Calculated properties

- (001)-oriented Hf5Si4 surface (space group P41212), half a plane of Hf termination above Hf and Si: r²SCAN mean surface energy 2.18 J/m², mean tensile surface stress averaged over directions 1.7 N/m
- (001)-oriented La2Sn5 surface (space group Cmmm), 7 Sn termination above La4Sn3 and, on the other side, La4Sn3 termination above 7 Sn: r²SCAN mean surface energy 0.86 J/m², mean tensile surface stress averaged over directions 1.0 N/m